Calculated properties

monoclinic HfO₂ (P2₁/c), La_Hf-W_Hf associate | HSE06 (remark: some electrons of La_Hf–W_Hf(-4) may be the host's own) | metastable transition level above valence band (-3/-4) 5.35 eV | metastable transition level below conduction band (-3/-4) 0.33 eV